Computed values

Task: estimate the HSE06-D3(BJ)//r²SCAN+rVV10 result for the reaction Ti* + 2 Zn(CH3)2(g) → [2 Zn in Ti's place]* + Ti(CH3)4(g) at a top Ti atom (originally bonded to 5 O) on bare anatase TiO₂(101) (1.55 nm² surface cell) (remark: not checked against measurements).
Answer: conversion-step reaction energy (negative = exothermic) 3.29 eV